{"compound": "decomposition of surface-bound SiHF to surface-bound SiH and F on Si-terminated ZrSi2(021) (c < a < b)", "method": "RPBE//rev-vdW-DF2", "remark": "not checked against measurements", "reaction energy (each species adsorbed separately) [eV]": -0.21}
{"compound": "H/Ge(100)-(2×1) with H-Ge-Ge-H dimers", "system": "etch step (*Ge)Ge(OH)3 + H2O(g) → *GeH + Ge(OH)4(g) (H2O breaking the last Ge-Ge back bond; once the site has reacted with 2 H2O), 1.28 nm² cell", "method": "rev-vdW-DF2//r²SCAN+rVV10", "remark": "not checked against measurements; may include the relief of strain in an etched pit", "reaction energy (from the separated reactants to the separated products) [eV]": 0.36, "reaction energy (from the separated reactants to the adsorbed products, before desorption) [eV]": -0.12, "desorption energy of the gaseous product [eV]": 0.47}
{"compound": "reaction TiCpCl3* → TiCpCl2* + Cl* on Si/Ti-terminated Ti5Si3(0001)", "method": "RPBE//rev-vdW-DF2", "remark": "this method puts whole depositions too far uphill; the program warned about an electronic state; an adsorbate's ring lies on the surface, and has nearly left its metal", "reaction energy (each species adsorbed separately) [eV]": -1.79}
{"compound": "HfI4(ads) → HfI3(ads) + I(ads) on HfSi(210) (Si termination, b < c < a setting)", "method": "RPBE//rev-vdW-DF2", "remark": "this method puts whole depositions too far uphill", "reaction energy (each species adsorbed separately) [eV]": -0.16}
{"compound": "hydroxylated wurtzite ZnO(0001) with 5.6 bridging OH/nm²", "system": "reaction O-SnBr3* + H2O → O-SnBr2(OH)* + HBr (co-reactant's ligand exchange; following O-H* + SnBr4 → O-SnBr3* + HBr; the grafted Sn is bonded to one O and one OH of the surface), 1.08 nm² cell", "method": "r²SCAN+rVV10", "remark": "not checked against measurements; other bonds change too; the polar slab has an unscreened field; the reference surface relaxed to a lower form", "reaction energy (from the separated reactants to the separated products) [eV]": 0.63}
{"compound": "the reaction cyclo[CH2CH2CH2CH2CH2CH]* → cyclo[CH2CH2CH2CH2CHCH]* + H* on Si-terminated Mo5Si3(110)", "method": "RPBE//rev-vdW-DF2", "remark": "not checked against measurements", "reaction energy (each species adsorbed separately) [eV]": -0.03}
{"compound": "Pt(111) clean surface", "system": "reaction SiH2Cl* → SiH2* + Cl* (further dissociation; following SiH2Cl2 → SiH2Cl* + Cl*; the grafted Si is bonded to one Pt of the surface), 1.07 nm² cell", "method": "rev-vdW-DF2//r²SCAN+rVV10", "remark": "not checked against measurements; its electronic state is in doubt", "reaction energy [eV]": 0.12, "reaction energy (to the product, at the best site found) [eV]": 0.09}
{"compound": "H elimination from cyclo[CH2CHCHCHCHCH]* to give C6H6* and H* on the (100) facet of Ir", "method": "RPBE//rev-vdW-DF2", "remark": "not checked against measurements", "reaction energy (each species adsorbed separately) [eV]": -0.57}